Q: What does GGA-PBE give for Zr2InSe3 (space group P-3m1)?
A: The ΔHf is -1.0 eV atom⁻¹.

Q: What does optB88-vdW give for ordered TiGa0.25Al0.75 (space group Cmmm) (remark: doubtful: it includes the strain energy of another functional's geometry)?
A: The ΔHf is -0.4 eV atom⁻¹.

Task: estimate the GGA-PBE result for Ag2MnV3O8 (space group R3m) (remark: not the ground state).
Answer: ΔHf -1.7 eV atom⁻¹

Q: What does DFT-LDA give for Ge2BiIn3Te8 (space group Pm) (remark: doubtful: it includes the strain energy of another functional's geometry)?
A: The ΔHf is 0.0 eV atom⁻¹.

Task: estimate the r2SCAN meta-GGA result for ordered In0.5Ga0.5As (space group P3m1) (remark: doubtful: it includes the strain energy of another functional's geometry).
Answer: ΔHf -0.4 eV atom⁻¹

Q: What does SCAN give for Si5C7 (space group Amm2) (remark: doubtful: it includes the strain energy of another functional's geometry)?
A: The ΔHf is 0.8 eV atom⁻¹.

Q: What does MACE-MPA-0 (machine-learned potential) give for Pb4SnTe5 (space group C2/m)?
A: The ΔHf is -0.4 eV atom⁻¹.

Q: What does PET-OMat-S (machine-learned potential) give for W2NbCN2 (space group Cm) (ordering with Cm symmetry, 56% of pairs unlike)?
A: The ΔHf is -0.4 eV atom⁻¹.

Q: What does GGA-PBE give for Al3Sb2As (space group P3m1)?
A: The ΔHf is -0.2 eV atom⁻¹.

Task: estimate the GGA-PBEsol result for Hg2MgZnS4 (space group P3m1) (ordering with P3m1 symmetry, 30% of pairs unlike).
Answer: ΔHf -0.6 eV atom⁻¹

Task: estimate the GGA-PBE result for BiTiO3 (space group R3m).
Answer: ΔHf -2.0 eV atom⁻¹

Q: What does DFT-LDA give for IrNiGeSi (space group P4mm) (remark: doubtful: it includes the strain energy of another functional's geometry)?
A: The ΔHf is -0.4 eV atom⁻¹.